TaCl5 adsorbed on GaN(0001), with OH on three in four of the top Ga atoms and H2O on the rest, coverage 0.95 per nm², intact by r2SCAN+rVV10 (remark: the slab has an unscreened polarization field; the surface is metastable, as it has a lower form; a bond of the surface opens) -> minimum Ta-O distance between adsorbate Ta and surface O 1.90 Å, shortest H-bond distance r(H···Cl), surface O-H donor 1.95 Å, largest Δr(Ta–Cl) upon adsorption 0.180 Å